Calculated properties

PBEsol at r²SCAN's lattice gives N substituting for O next to Mg substituting for Al in α-aluminum oxide (space group R$\bar{3}$c) (C1 geometry, q = +2) an average N–O bond length over 2 bonds to the defect N of 1.483 Å and a d$_{min}$(Mg–O) at the defect of 1.866 Å. HSE06 at r²SCAN's lattice gives N substituting for O next to La substituting for Hf in ordered Hf$_{0.5}$Zr$_{0.5}$O$_2$ (space group Pc) (polar ortho. phase, Hf and Zr (001) planes stacked alternately, O site of coordination number 4, net charge +2, C1 defect symmetry) an average N–O bond length over 2 bonds to the defect N of 1.420 Å. HSE06 at r²SCAN's lattice gives N on O's site next to a vacancy of Sc in cubic Sc2O3 (space group Ia-3) (charge +1, C1 symmetry) an average N–O bond length over 2 bonds to the defect N of 1.355 Å. r2SCAN meta-GGA gives N on O's site in cubic Y2O3 (space group Ia-3) (charge +4, C1 symmetry) an average N–O bond length over 2 bonds to the defect N of 1.369 Å and a net integrated spin magnetization of 1 Bohr magnetons. RPBE at r²SCAN's lattice predicts that N substituting for O in hexagonal lanthana (+4 charge state, O site with coordination number 4, point group C1, pseudo-Cs) has an average N–O bond length over 2 bonds to the defect N of 1.380 Å.